Calculations on a H interstitial in BAs [P63mc, hexagonal] with r2SCAN+rVV10, against HSE06's band edges yield a defect's deepest level, from the nearer band edge of 0.92 eV, a defect's donor level, below the conduction-band bottom of 1.49 eV, a defect's acceptor level, above the valence-band top of 0.99 eV and a formation energy of interstitial H⁺ at the valence-band top of 2.61 eV.
Calculations on interstitial H in Ag2CdGeTe4 [I-4] with r2SCAN+rVV10, against HSE06's band edges yield a defect's deepest level, from the nearer band edge of 0.18 eV, a defect's donor level, below the conduction-band bottom of 0.18 eV, a defect's acceptor level, above the valence-band top of 0.64 eV and a formation energy of interstitial H⁺ at the valence-band top of 1.18 eV.
With r2SCAN, against HSE06's band edges, we obtain for Si-site B in γ-Si3N4 a defect's deepest level, from the nearer band edge of 1.67 eV and a height of B's acceptor level above the valence-band top of 1.67 eV.
With r2SCAN+rVV10, against HSE06's band edges, we obtain for Cl-site S in MgZnGeSeBrCl3 [Pm, monoclinic] (remark: relaxed again to a c axis 7% shorter than its try's) a defect's deepest level, from the nearer band edge of 1.07 eV and a dopant acceptor level above the valence-band top of 1.07 eV.